Calculated properties

The Ru-O pair (Ru on Mo's site and interstitial O) in Mo [Im-3m] (108-site supercell) was studied in r2SCAN (remark: not checked against measurements; the interaction reaches far, so further shells and periodic images may matter), where its binding energy of the lowest-energy configuration found (positive = attractive) equals 0.248 eV.

gaseous SiCl2(OH)2 (name: dichlorodihydroxysilane) was studied in binary-encounter-Bethe (BEB) theory on G0W0 levels//ωB97X-D3(BJ) (remark: not checked against measurements), where its electron collisional ionisation rate coefficient in a Maxwellian plasma with kT_e = 2 eV equals 1.4e-16 m³/s, its electron collisional ionisation rate coefficient in a Maxwellian plasma with kT_e = 3 eV equals 1.6e-15 m³/s, its electron collisional ionisation rate coefficient in a Maxwellian plasma with kT_e = 5 eV equals 1.3e-14 m³/s and its electron collisional ionisation rate coefficient in a Maxwellian plasma with kT_e = 10 eV equals 7.8e-14 m³/s.

The band of the scissor of BH2 bonded to two Ge (one mode per cell) at the reacting site after the step B2H6(g) → BH3* + BH3(g) (at two bonded surface atoms (bare Ge and bare Ge)) on otherwise H-passivated (110) surface of Si (1.3 nm² cell) was studied in PBEsol (remark: not checked against measurements; the product may have lower forms), where its IR intensity per cell with the field normal to the surface equals 19 km/mol.

The recoil ejection of H from the surface of OH + H on Ge(100)-(2×1), one each per dimer, OH same-side along the row (kick along the outward normal to the H atom, which has 1 H-Ge bond to the surface and lies 0.66 Å below the highest atom, 1.28 nm² cell at 0 K, one trajectory after a recoil of 3.303 eV) was studied in r²SCAN molecular dynamics, where its H rise (t = 2.27 fs) equals 0.53 Å, its H rise (t = 5.27 fs) equals 1.05 Å, its H rise (t = 9.77 fs) equals 1.56 Å and its H rise (t = 16.11 fs) equals 2.05 Å.